Computed values

vdW-DF run on Ca2HfTiSb4 (space group P2/m), 1 + 1 superlattice finished: electronic DOS in a window of about ±0.4 eV centered on the Fermi energy = 0.393 states/eV per atom
BLYP run on CdPbZr6 (space group P4/nmm, no. 129), 2 + 2 superlattice finished: electronic DOS in a window of about ±0.4 eV centered on the Fermi energy = 1.062 states/eV per atom
LDA run on CuAgAlFeS4 (space group I-4, no. 82), 1 + 1 superlattice (remark: not the ground state) finished: electronic DOS in a window of about ±0.4 eV centered on the Fermi energy = 0.515 states/eV per atom, spin polarization around the Fermi energy = -12.39 %, maximum local spin moment = 3.057 Bohr magnetons
vdW-DF-C09 run on Y10BC (space group P2/m, no. 10), 1 + 1 superlattice finished: electronic DOS in a window of about ±0.4 eV centered on the Fermi energy = 1.405 states/eV per atom